LAK ΔSCF on r2SCAN geometries run on In-Ga-Zn oxide (amorphous, 3:1:1 metal atomic ratio), O atom (neighbours Ga at 1.89 Å (which has 4 O), Zn at 2.08 Å (4 O), In at 2.15 Å (5 O), In at 2.18 Å (6 O); 2.64 Å from the defect) at an O vacancy holding one H (charge +1; as H on metal; the missing O was bonded to 2 In and 2 Zn; nearest metals Zn at 1.7 Å, Zn at 1.8 Å, In at 2.5 Å, In at 2.7 Å and Zn at 3.6 Å) (remark: not checked against measurements; a learned potential made the glass; without the cell's charged background, about 0.2 eV higher per unit of positive charge) finished: core-electron binding energy shift ΔCEBE of O 1s from the O mean in the defect-free film = 0.68 eV
r2SCAN ΔSCF on HSE06 geometries run on HfO2/SiO2 on Si0.75Ge0.25(001) strained to Si, O atom (bonded to 2 Si at 1.62 Å with an angle of 147°; 3.4 Å from the defect's centre; 2.5 Å into the amorphous SiO2 from the Si0.75Ge0.25/SiO2 interface at the channel's upper face) at a Si dangling bond (backed by one Ge, one O and one Si) with added CH3 (charge 0; 0.2 Å into the amorphous SiO2 from the Si0.75Ge0.25/SiO2 interface at the channel's upper face) in a stack (remark: atoms' shifts narrowly missed their lab check; one small model of the interface; the alloy is an ordered stand-in) finished: O 1s core-level shift relative to the same atom in the defect-free structure = 0.00 eV
r2SCAN ΔSCF run on ordered Hf0.5Zr0.5O2 (space group No. 7), Ta(Hf)–La(Hf) pair, polar orthorhombic phase, Hf and Zr in alternate (001) planes, charge 0, atom: O with 1 Ta at 1.88 Å, 1 Zr at 2.22 Å and 1 La at 2.43 Å, 1.9 Å from the defect (remark: such values missed their lab check) finished: oxygen 1s core-electron binding energy minus its value at the same site in the defect-free lattice = 0.33 eV, O 1s XPS chemical shift vs. the mean of all oxygen sites in the defect-free crystal = 0.11 eV, O 1s BE shift due to initial-state effects, relative to the same lattice site in the pristine bulk = 0.48 eV, core-hole screening component of the oxygen 1s XPS chemical shift vs. the same crystallographic site in the defect-free crystal = -0.15 eV
HSE06 ΔSCF on r2SCAN geometries run on In-Ga-Zn oxide (amorphous, 1:1:4 metal atomic ratio), O atom (neighbours Zn at 1.88 Å (which has 3 O), Zn at 1.99 Å (4 O), In at 2.22 Å (5 O), In at 2.39 Å (6 O); 2.98 Å from the defect) at an O vacancy (charge +2; the missing O was bonded to 1 Ga and 2 Zn; nearest metals Zn at 2.1 Å, Zn at 2.3 Å, Ga at 2.9 Å, Zn at 3.1 Å and Zn at 3.2 Å) (remark: not checked against measurements; a learned potential made the glass; without the cell's charged background, about 0.2 eV higher per unit of positive charge) finished: core-electron binding energy shift ΔCEBE of O 1s from the O mean in the defect-free film = 0.27 eV
r2SCAN ΔSCF on HSE06 geometries run on amorphous HfO2 on an amorphous InGa3Zn2O8 substrate, O atom (bonded to 1 Zn at 1.97 Å and 3 Hf at 2.00 to 2.58 Å; 3.6 Å from the defect's centre; 1.6 Å into the amorphous HfO2 from the interface) at an O vacancy (charge +2; 1.1 Å into the amorphous HfO2 from the interface) in a stack (remark: atoms' shifts narrowly missed their lab check; one small model of the interface; includes a wider rearrangement of the stack) finished: O 1s core-level shift relative to the same atom in the defect-free structure = 0.65 eV
r2SCAN ΔSCF on r2SCAN+rVV10 geometries run on bare monoclinic HfO2(001), O atom (bonded to Ru, and to 2 Hf of the surface; one of 2 alike) of intact adsorbed RuO4, coverage 0.95 per nm² (remark: not checked against measurements; the surface is metastable, as it has a lower form; a bond of the surface opens) finished: ΔBE(O 1s) vs. O bonded to Ru in RuO4(g) = -2.83 eV, initial-state contribution to the oxygen 1s chemical shift from oxygen bonded to ruthenium in RuO4 vapour = -1.38 eV, final-state contribution to the O 1s core-level shift relative to O bonded to Ru in gas-phase RuO4 = -1.45 eV
PBEsol ΔSCF on HSE06 geometries run on GeO2 on Ge(001), O atom (bonded to 2 Ge at 1.74 to 1.75 Å with an angle of 135°; 2.6 Å from the defect's centre; 2.8 Å into the amorphous GeO2 from the interface) at an O vacancy (charge 0; 2.6 Å into the amorphous GeO2 from the interface) in a stack (remark: atoms' shifts narrowly missed their lab check; one small model of the interface) finished: O 1s core-level shift relative to the same atom in the defect-free structure = 0.18 eV, O 1s initial-state shift referenced to the same atom without the defect = 0.28 eV, final-state term of ΔE_B(O 1s) relative to the same atom in the defect-free model = -0.10 eV
PBEsol ΔSCF on HSE06+D3(BJ) geometries run on amorphous HfO2 on monolayer WS2, O atom (bonded to 2 Hf at 1.92 to 1.96 Å with an angle of 137°; 4.7 Å from the defect's centre; 6.6 Å into the amorphous HfO2 from the other interface) at an O vacancy (charge 0; 5.2 Å into the amorphous HfO2 from the interface) in a stack (remark: atoms' shifts narrowly missed their lab check; one small model of the interface) finished: O 1s core-level shift relative to the same atom in the defect-free structure = -0.01 eV, O 1s initial-state shift referenced to the same atom without the defect = 0.00 eV, final-state term of ΔE_B(O 1s) relative to the same atom in the defect-free model = -0.01 eV
HSE06 ΔSCF on r2SCAN+rVV10 geometries run on bare hexagonal La2O3(0001), surface O atom (bonded to 4 La; 0.7 Å below the adsorbate-free surface's top heavy atom) beside intact adsorbed hexafluoroacetylacetone (enol), coverage 0.83 per nm² (remark: its lab check passed, but had no case like this; the substrate's O line converged slowly; a little less sure, as it converged slowly) finished: XPS chemical shift of O 1s from the substrate component = -0.07 eV
HSE06 ΔSCF run on Si(001) with an overlayer of Al2O3, O atom (bonded to 2 Si at 1.65 to 1.67 Å with an angle of 146°; 2.0 Å from the defect's centre; 0.1 Å into the Si from the interface) at a Si dangling bond (backed by two Si and one O) with added F (charge 0; 0.2 Å into the Si from the interface) in a stack (remark: atoms' shifts narrowly missed their lab check; one small model of the interface) finished: O 1s core-level shift relative to the same atom in the defect-free structure = 0.22 eV
LAK ΔSCF on r2SCAN geometries run on amorphous In-Zn-O with In:Zn = 1:2, O atom (neighbours Zn at 2.01 Å (which has 4 O), Zn at 2.01 Å (4 O), Zn at 2.04 Å (4 O), In at 2.21 Å (6 O)), defect-free, melt-quenched sample 7 (remark: not checked against measurements; a learned potential made the glass) finished: core-electron binding energy shift ΔCEBE of O 1s from the O mean in the defect-free film = 0.21 eV
r2SCAN ΔSCF run on beta-Si3N4, O(i)–Hf(Si) pair, charge -2, atom: O with 1 Si at 1.63 Å and 1 Hf at 2.05 Å, part of the defect (remark: such values missed their lab check) finished: O 1s core-level shift with respect to O_N in the +1 charge state = -5.38 eV, O 1s BE shift due to initial-state effects, relative to the O-on-N defect at q = +1 = -5.20 eV, final-state screening term in ΔE_B(O 1s) relative to O_N(q = +1) = -0.18 eV
PBEsol ΔSCF on HSE06 geometries run on amorphous HfO2 on an amorphous InGaZnO4 substrate, O atom (bonded to 1 H at 0.97 Å and 3 Hf at 2.21 to 2.41 Å; bonded to the added H; 2.9 Å into the amorphous HfO2 from the interface) at interstitial H (charge +1; 3.3 Å into the amorphous HfO2 from the interface) in a stack (remark: atoms' shifts narrowly missed their lab check; one small model of the interface) finished: O 1s core-level shift relative to the same atom in the defect-free structure = 2.01 eV, O 1s initial-state shift referenced to the same atom without the defect = 1.35 eV, final-state term of ΔE_B(O 1s) relative to the same atom in the defect-free model = 0.66 eV
PBEsol ΔSCF on r2SCAN+rVV10 geometries run on hydroxylated α-Al2O3(0001), with 15.3 bridging OH per nm², O atom (in C4FeO4; bonded to C; 2.7 Å above the adsorbate-free surface's top heavy atom; one of 2 alike) of the adsorbed product of the step Fe(CO)5 → Fe(CO)4* + CO, coverage 0.73 per nm² (remark: not checked against measurements; the product may have lower forms; less sure, as electrons probably drifted into a level that the hole pulls down) finished: O 1s core-level shift vs. the mean of the 5 O atoms bonded to C in gas-phase Fe(CO)5 = -2.19 eV
LAK ΔSCF on r2SCAN geometries run on amorphous In-Ga-Zn oxide (In:Ga:Zn = 3:1:2), O atom (neighbours Ga at 1.92 Å (which has 5 O), Zn at 2.07 Å (4 O), In at 2.12 Å (4 O), Zn at 2.25 Å (5 O); 3.31 Å from the defect) at an O vacancy (charge 0; the missing O was bonded to 3 In; nearest metals In at 1.9 Å, In at 1.9 Å, In at 2.3 Å, Zn at 3.5 Å and Zn at 3.5 Å) (remark: not checked against measurements; a learned potential made the glass) finished: core-electron binding energy shift ΔCEBE of O 1s from the O mean in the defect-free film = 0.40 eV
PBEsol ΔSCF on r2SCAN+rVV10 geometries run on bare (110) surface of rutile TiO2, O atom (in ClMoO2; bonded to Mo, and to Ti of the surface) of reacted MoO2Cl2 (split into ClMoO2 (on O and Ti) and Cl (on Ti)), adsorbed at an areal density of 0.87/nm² (remark: not checked against measurements; other products may be lower) finished: ΔBE(O 1s) vs. O bonded to Mo in MoO2Cl2(g) = -1.51 eV